1. the reactant complex of the gas-phase ligand exchange SnCl2 + SiH3N(CH3)2 → Sn(N(CH3)2)Cl + SiH3Cl, singlet: ωB97X-D3(BJ) separation of the silicon and chlorine atoms between which the reaction forms a bond 3.27 Å, bond order (Mayer) of the Si–Cl bond formed on going from reactants to products 0.07
2. SiHCl$_{3}$ + SiHCl → SiHCl$_{2}$SiHCl$_{2}$ (insertion, gas phase): ωB97X-D3(BJ) silicon–chlorine distance across the broken bond in the product 3.53 Å, BO_Mayer(Si–Cl) of the broken bond in the product 0.03, Si-Si distance (new bond in the product) 2.32 Å, Si-Si Mayer bond order (new bond in the product) 0.90, new Si–Cl bond length in the product 2.04 Å, Mayer bond order (MBO) of the newly formed Si–Cl bond in the product 1.18